Calculations on an In atom (bonded to 5 O; 3.55 Å from the defect) at interstitial H (charge -1; as a hydroxyl; nearest metals Zn at 2.4 Å, In at 2.8 Å, In at 2.9 Å, In at 3.0 Å and In at 3.1 Å) in amorphous In-Zn oxide (In:Zn = 2:1) with LAK on r2SCAN geometries (remark: such values missed their lab check, which had only other elements; a learned potential made the glass; metals trap two of the electrons, and in HSE06 such forms are almost never as stable as charge +1) yield a ¹¹⁵In quadrupole coupling C_Q (eQV_zz/h) of 319 MHz.

With DD-PBE0 on HSE06 geometries, we obtain for Y on Hf's site next to interstitial H in HfO2 in Pca21 (charge -1, spin 1/2, about C1 symmetry, nucleus: Hf with 7 O at 2.03 to 2.26 Å, 4.35 Å from the atom with the most spin) (remark: this charge is never the stable one; the electron may be partly the host's own) an atomic spin population (Voronoi partitioning) of 0.006 electrons.

With HSE06, we obtain for the V_Ga-H complex near the interface of SiO₂ on polar GaN faces (3.3 Å from the SiO₂/Ga-face GaN(0001) interface (interface 1), on the GaN side) (remark: one site in one model; a metastable level; the defect moves or rebonds away from this site; an unsure charge correction; this method missed its lab check) a defect transition level (+4/+3) above E_V of GaN of 0.58 eV.

Calculations on the Σ11 (113)[1-10] symmetric tilt grain boundary in fluorite NiSi2 (extension normal to the interface at 0 K, in-plane cell vectors frozen, 42-site bicrystal, minimum width 3.8 Å, interfaces 12 Å apart, 450 eV kinetic energy cutoff, strain relative to the solute-free bicrystal length, tensile stress positive) with r2SCAN yield a σ_nn(ε = 0%) of 0.1 GPa, a σ_nn(ε = 3%) of 6.6 GPa, a σ_nn(ε = 6%) of 11.9 GPa, a σ_nn(ε = 9%) of 16.1 GPa, a σ_nn(ε = 12%) of 19.0 GPa and a σ_nn(ε = 12.75%) of 19.5 GPa.

Calculations on a free-standing (101) film of 8 cation layers cut from polar orthorhombic (Pca21) Hf0.5Zr0.5O2 (polar axis c, Hf and Zr in alternate planes, with 3 HF taken up on each face per 37 Å² cell) with r2SCAN+rVV10 (remark: not checked against measurements; it may have no barrier to the lower form; sensitive to the arrangement of H; only metastable; the k-mesh can miss a band edge) yield an ionisation potential at the positive polar surface of 5.38 eV, an ionisation energy at the polarisation's negative face of 7.87 eV, an electron affinity of the positive polar surface of 2.08 eV, a χ (P⁻ surface) of 4.57 eV and a calculated bandgap energy (counting any surface states) of 3.30 eV.

Calculations on a C atom (in C6H17N3Zr; bonded to 3 H and N; one of 5 alike) of the adsorbed product of the step O-Zr(NMe2)3* + O → O-Zr(NMe2)2(NMeCH2)* + OH (earlier: Zr(NMe2)4 binds at O-H and loses NMe2 as HNMe2) on α-cristobalite SiO₂(101) surface with 4.9 single silanol groups per nm² (adsorbate coverage of 0.61 per nm²) with PBEsol ΔSCF on r2SCAN+rVV10 geometries (remark: not checked against measurements; the product may have lower forms) yield a C 1s core-level shift (CLS) vs. gas-phase Zr(NMe2)4 C bonded to 3 H and N, mean of 8 alike atoms of -0.19 eV.

With LAK on r2SCAN geometries, we obtain for an O atom (bonded to 4 In; 3.56 Å from the defect) at an O vacancy (charge +2; the missing O was bonded to 2 In and 2 Zn; nearest metals Zn at 2.1 Å, In at 2.3 Å, Zn at 2.5 Å, In at 3.0 Å and In at 3.6 Å) in amorphous In-Zn-O with In:Zn = 1:1 (remark: such values missed their lab check; a learned potential made the glass; includes a lasting rearrangement of the glass) a C_Q(¹⁷O) of 2.06 MHz.

With HSE06 on r2SCAN geometries, we obtain for a Ga atom (bonded to 4 O; 3.56 Å from the defect) at an O vacancy holding one H (charge +1; as H on metal; the missing O was bonded to 3 In; nearest metals In at 2.0 Å, In at 2.1 Å, In at 2.4 Å, Ga at 3.1 Å and Zn at 3.3 Å) in amorphous 2:3:1 indium-gallium-zinc oxide (remark: such values missed their lab check; a learned potential made the glass) a ⁷¹Ga quadrupole coupling constant (C_Q) of -18.1 MHz.

With a mean-field microkinetic model on rev-vdW-DF2 (worse than guessing on published processes), we obtain for thermal ALD of tungsten films on W(110) from WCl₅, with SiH₄ as the second reactant (doses: 10 Pa for 2 s then 100 Pa for 10 s, with 5 s purges) (remark: this model missed its lab check; some by-products' volatility is assumed; rests on which adsorbates are assumed to crowd each other; the precursor may go on decomposing, so the real window may end far lower; the film may be impure; by-products leave only because the model's crowding weakens their binding; the window has gaps) a high-temperature end of the ALD window for a scan from 50 to 400 °C of 400 °C.

With RPBE//rev-vdW-DF2, we obtain for the reaction Rh(Me-amd)(CO)2* → Rh(Me-amd)(CO)* + CO* on Rh(111) precovered with 23.5 B per nm² (1.57 nm² cell, Me-amd: N,N'-dimethylacetamidinate) (remark: the layer has a lower arrangement that the search missed; the surface itself rearranges; the search may have missed a lower arrangement of the layer) an apparent activation energy relative to the gas-phase reactant of 1.06 eV and a ΔE_TS relative to the clean surface (gas-phase reference for both) of 1.64 eV.

With DD-PBE0 + transition-state theory with r2SCAN prefactors, we obtain for V_O defect in amorphous In₂O₃ (sample average) (remark: a learned potential made the glass; not checked against measurements; some of HISS's saddles weren't converged) a base-10 logarithm of the defect diffusivity in cm²/s at 100 °C in the +2 charge state of -17.4 and a base-10 logarithm of the defect diffusivity in cm²/s at 200 °C in the +2 charge state of -13.9.

With PBEsol with a finer k-mesh on r2SCAN+rVV10 geometries, we obtain for a shorted parallel-plate capacitor made of (0001)-oriented WZ Zn₀.₆₇Mg₀.₃₃O and (111)-oriented, nitrogen-terminated ZrN electrodes (thickness = 8 cation planes, lower-concentration cation in ordered zigzag chains, misfit strain applied to the rock-salt ZrN electrodes, abrupt interfaces and a single domain assumed) (remark: the same calculation in HSE06 missed its lab check; an electrode reconstructed; a band edge is near the Fermi level in r2SCAN+rVV10, so carriers may spill into the film) a Schottky barrier for electrons Φ_Bn (P away from the contact) of 0.58 eV, an n-type SBH (polarization into the interface) of 0.01 eV, a Φ_p (P pointing away from the interface) of 1.06 eV and a hole Schottky barrier height with polarization pointing toward the interface of 1.62 eV.

Calculations on a Ga atom (bonded to 4 O at 1.82 to 1.86 Å) in amorphous 3:1:1 indium-gallium-zinc oxide (defect-free, melt-quenched sample 6) with r2SCAN with semicore states (remark: such values missed their lab check; a learned potential made the glass) yield a ⁷¹Ga quadrupole coupling constant (C_Q) of 19.4 MHz.

Calculations on zinc-site carbon (C_Zn) in ordered Mg₀.₂₅Zn₀.₇₅Se in P4̄3m (atomically ordered alloy, each species in equilibrium with its pure elemental phase) with HSE06 (remark: not checked against measurements) yield a defect formation energy at mid-gap of 6.77 eV, a q minimizing the formation energy E_f(q) at E_F = E_g/2 above the VBM of 1 e, a formation energy at the VBM for charge state +2 of 4.46 eV, a formation energy at the VBM for charge state +1 of 5.45 eV, a formation energy at the VBM for charge state 0 of 7.14 eV and a formation energy at the VBM for charge state -1 of 8.96 eV.

Calculations on the gas-phase dissociative ionization e⁻ + PdF(acac) → Pd(acac)⁺ + F + 2 e⁻ (acac: acetylacetonato) with ωB97M-V//ωB97X-D3(BJ) (remark: not checked against measurements) yield a 0 K thermochemical limit for the reaction of 11.08 eV.

With rev-vdW-DF2, we obtain for I transfer to the surface (SiH₂I₂* → SiH₂I* + I*) on the Si-terminated (112) slab of tetragonal WSi₂ with a preadsorbed O layer of 12.9 atoms nm⁻² (slab cell with a surface area of 1.24 nm²) (remark: this method missed its lab check on clean surfaces' barriers; the surface itself rearranges; may include a further rebuilding of the surface; only an estimate, as no saddle converged; it binds differently on the clean surface) a ΔE_TS relative to the clean surface (gas-phase reference for both) of 1.31 eV.

With r2SCAN+rVV10, we obtain for a shorted capacitor of tetragonal (P4mm) PbZr0.5Ti0.5O3 (001) between TiN(001) electrodes (17 cation planes thick, ending in (Zr,Ti)O2, ordered alloy, rock-salt TiN strained to fit the film, abrupt single-domain model, at the interface that the polarization points away from) (remark: not checked against measurements; the electrode is strained by up to 5.5%) a 2D density of Zr(film)···Ti(electrode) close contacts of 12.6 per nm², a minimum distance between Zr in the film and Ti in the electrode of 3.12 Å and an average contact length d_avg from zirconium in the film to titanium in the electrode of 3.12 Å.

Calculations on the breaking of the silicon–silicon bond in SiF₃-Si(SiH₃)₂GeH₃ (a molecular model of SiGe) by the OH⁻ ion in water (3 additional explicit H₂O, etchant at 1 mol L⁻¹, associative reaction path) with ωB97M-V/SMD//B3LYP-D4 (remark: this method missed its lab check) yield a G_rel of the 1st intermediate (adduct, T = 25 °C, referenced to separated reactants) of -72.1 kJ mol⁻¹, a ΔG_TS2 relative to the free reactants (Si-O bond forming, T = 25 °C) of -38.1 kJ mol⁻¹, a ΔG(IM2) relative to isolated reactants (adduct, T = 25 °C) of -42.9 kJ mol⁻¹, a G(TS3) − G(separated reactants), Si–Si breaks, 25 °C of -25.9 kJ mol⁻¹, a relative free energy ΔG of the bond-cleaved intermediate Int3 bearing a new group on the centre at 25 °C (separated reactants taken as zero) of -50.8 kJ mol⁻¹ and a Gibbs free energy change at 25 °C from the separated reactants to transition state 4 (H-transfer step) of -41.4 kJ mol⁻¹.

Calculations on a complex of zinc-site magnesium and oxygen-site nitrogen (Mg_Zn–N_O) in InGaZnO₄ (indium gallium zinc oxide) in P2/m (ordered cation arrangement, at the O site with 2 Ga and 2 Zn nearest neighbours, mean distance 1.99 Å, net magnetization 2 μB in charge state +3 and 1 μB in charge state +2, metastable structure in charge state +3) with DD-r2SCAN (remark: one charge is never the lowest (negative U); the pair isn't bound at some charges) yield a (3+/2+) level relative to the valence band maximum of 1.41 eV and a (3+/2+) level's depth below the conduction band minimum of 2.67 eV.

With HISS, we obtain for a regular Si-Si bond with added NH near the interface of SiO2 on Si0.75Ge0.25(001) strained to Si (1.6 Å into the Si0.75Ge0.25 from interface 1) (remark: one site in one model; shallow levels aren't counted; a lower structure may be missing) a stable charge state for E_F from E_V to E_C in Si₀.₇₅Ge₀.₂₅ of 0.00 e.

With PBEsol on r2SCAN geometries, we obtain for titanium-site chromium (Cr_Ti) in TiSi (titanium monosilicide) in Pnma a Cr site moment, m(Cr) of 1.14 μB.

With r2SCAN+rVV10, we obtain for Pt(MeCp)Me3 adsorbed on bare Cu2O(111) (molecular adsorption, coverage 0.81 nm⁻²) (remark: not checked against measurements; partly dissociated, with a bond stretched by over 18%) an energy of adsorption, negative when adsorption is favorable of -1.68 eV.

With r2SCAN-D4//ωB97X-D3(BJ), we obtain for the gas-phase protolysis Rh(EtCp)(chd) + HI → Rh(chd)I + EtCpH (EtCpH: 1-ethylcyclopentadiene, chd: 1,3-cyclohexadiene) (remark: the same calculation in ωB97M-V missed its lab check on activation energies; the saddle lies below the separated products) a 298 K activation enthalpy for the singlet channel measured from the separated-reactant asymptote of 26.5 kJ mol⁻¹.

With PBEsol ΔSCF on r2SCAN geometries, we obtain for an N atom (bonded to 5 Ta at 2.03 to 2.17 Å; 3.2 Å from the defect's centre; 2.7 Å into the electrode from the electrode's outer plane) at interstitial O (3.3 Å into the electrode from the electrode's outer plane) in a stack of amorphous SiO2 between TaN(001) electrodes with 4.0 more O per nm² (remark: atoms' shifts narrowly missed their lab check; one small model of the interface; includes a wider rearrangement of the stack) a Fermi-level-referenced N 1s binding energy (calibrated with one measured line) of 397.63 eV, a N 1s BE shift vs. the mean BE inside the defect-free electrode of -0.69 eV, a N 1s binding energy shift due to initial-state effects, relative to the line averaged over the electrode interior before the defect is introduced of -0.83 eV and a N 1s final-state shift vs. the mean peak position in the electrode interior in the absence of the defect of 0.14 eV.